Crystal & Space group & Case & Functional & Remark & Formation energy [eV atom⁻¹] \\
\hline
PtCoGe & No. 156 & - & LDA & doubtful: it includes the strain energy of another functional's geometry & -0.20 \\
TiNiAl6 & No. 12 & - & LDA & doubtful: it includes the strain energy of another functional's geometry & -0.28 \\
Y8Bi2Te3S3 & No. 12 & - & WC & doubtful: it includes the strain energy of another functional's geometry & -1.50 \\
MoCuAl2 & No. 123 & - & PET-OMat-S (machine-learned potential) & - & -0.23 \\
CsCrTe2 & No. 166 & - & LDA & doubtful: it includes the strain energy of another functional's geometry & -0.46 \\
TiAl2 & No. 59 & - & LDA & doubtful: it includes the strain energy of another functional's geometry & -0.20 \\
Co2Ni3PtSi6 & No. 6 & - & rSCAN & doubtful: it includes the strain energy of another functional's geometry & -0.42 \\
CsPS3 & No. 71 & - & MS1 & - & -0.81 \\
PbCd3Se4 & No. 121 & - & HSE06 & - & -0.64 \\
Sc4Ir3 & No. 166 & - & mBEEF & doubtful: it includes the strain energy of another functional's geometry & -0.91 \\
MnNi5Zn6 & Immm & - & PET-OMat-S (machine-learned potential) & - & -0.20 \\
Cd4Hg3S6Se & No. 8 & - & LDA & - & -0.48 \\
PdAl4Si & I41/amd & - & PET-MAD-S 1.6 (machine-learned potential) & - & -0.33 \\
CsRb2Na15As6 & No. 157 & - & AM05 & - & -0.32 \\
HfTiAuN & No. 63 & - & r2SCAN & - & -1.36 \\
InAu3Sn3 & No. 148 & - & r2SCAN+SOC & doubtful: it includes the strain energy of another functional's geometry & -0.06 \\
LaHfNbN3 & P21/m & - & HSE06 & doubtful: it includes the strain energy of another functional's geometry & -1.49 \\
Tl2CdGeS4 & No. 121 & - & PET-MAD-S 1.6 (machine-learned potential) & - & -0.61 \\
TiNiSb & No. 216 & - & BLYP & doubtful: it includes the strain energy of another functional's geometry & -0.41 \\
LaTaGe & No. 129 & - & HSE06 & doubtful: it includes the strain energy of another functional's geometry & -0.62 \\
Ir8Cu2Al5Ga & No. 38 & - & PBEsol & - & -0.61 \\
SnPb3Se2Te2 & No. 42 & - & r2SCAN & - & -0.50 \\
Sc3MoN4 & No. 13 & - & HSE06 & doubtful: it includes the strain energy of another functional's geometry & -1.66 \\
In3Al2SbAs4 & Cm & - & r2SCAN & - & -0.42 \\
MnCuO2 & I4122 & - & PBEsol & - & -1.02 \\
Ag3In2Sn2 & No. 12 & - & r2SCAN & - & 0.07 \\
WMo & Amm2 & - & PET-OMat-S (machine-learned potential) & - & -0.01 \\
Fe4Pt3Ni2 & No. 12 & - & PBEsol & - & -0.14 \\
SrRhO6I & P312 & - & r2SCAN & - & -1.33 \\
Y3NiGa3Si2 & No. 189 & - & r2SCAN+rVV10 & - & -0.76 \\
Ge3Te4 & No. 166 & 2D sheet, 1 layer & PET-OMat-S (machine-learned potential) & doubtful: it includes the strain energy of another functional's geometry & -0.03 \\
Ba2SrSnTe4 & No. 38 & - & LDA & doubtful: it includes the strain energy of another functional's geometry & -1.41 \\